a-InGaZnO4 obtained at a quenching rate of 3 K ps⁻¹, O atom (bonded to 1 In, 1 Ga and 1 Zn; to 1 In, 1 Ga and 2 Zn without the defect; 2.41 Å from the defect) at an O vacancy holding one H (charge -1; as H on metal; the missing O was bonded to 1 In, 1 Ga and 2 Zn; nearest metals Ga at 1.7 Å, Zn at 1.9 Å, In at 2.4 Å, Zn at 2.5 Å and Ga at 3.5 Å); DFT-r2SCAN (remark: such values missed their lab check; a learned potential made the glass; it may ionize in a larger cell; metals trap two of the electrons, and in HSE06 such forms are almost never as stable as charge +1); nuclear quadrupole coupling constant C_Q of ¹⁷O: -2.93 MHz; asymmetry parameter η of the electric field gradient tensor: 0.75